When cubic Laves phase YFe2 is calculated with r2SCAN + spin-orbit coupling, the μ₀M_spin is 0.86 T. In experiments on it, the saturation moment per atom is 0.97 μB.
We ran r2SCAN + spin-orbit coupling on ScFeCo4 in #216 and found that its μ₀M_spin is 1.41 T.
When CuGaCr4Se8 in #216 is calculated with r2SCAN + spin-orbit coupling, the μ₀M_spin is 0.48 T.
When MnNi9Zn2 in #123 is calculated with r2SCAN + spin-orbit coupling, the μ₀M_spin is 0.69 T.
When ZrFeSi in P4/nmm is calculated with r2SCAN + spin-orbit coupling, the μ₀M_spin is 0.59 T.
When Co21Sn2B6 in #225 is calculated with r2SCAN + spin-orbit coupling, the μ₀M_spin is 1.07 T. Experimentally, it has a saturation moment per atom of 0.514 μB (tau (Cr23C6 type), per Co atom, extrapolated to 0 K and infinite field).
We ran r2SCAN + spin-orbit coupling on cubic Laves phase TiCo2 and found that its μ₀M_spin is 0.64 T.
When Cs3TiF6 in #71 is calculated with r2SCAN + spin-orbit coupling, the μ₀M_spin is 0.05 T.
We ran r2SCAN + spin-orbit coupling on V2CrCo in P4/mmm and found that its μ₀M_spin is 0.29 T.
We ran r2SCAN + spin-orbit coupling on Co10AlB3 in #225 and found that its μ₀M_spin is 1.05 T.
When CrCo5Al4 in #123 is calculated with r2SCAN + spin-orbit coupling, the μ₀M_spin is 0.38 T.
When double perovskite barium gadolinium niobate in #87 is calculated with r2SCAN + spin-orbit coupling, the μ₀M_spin is 0.53 T.
We ran r2SCAN + spin-orbit coupling on Fe2NiZn in P4mm and found that its μ₀M_spin is 1.48 T.
We ran r2SCAN + spin-orbit coupling on Zr2Fe3Ru in P63/mmc and found that its μ₀M_spin is 0.78 T.
We ran r2SCAN + spin-orbit coupling on GdRhTe in #216 and found that its μ₀M_spin is 1.16 T.
We ran r2SCAN + spin-orbit coupling on TiVCoAl in #216 and found that its μ₀M_spin is 0.64 T.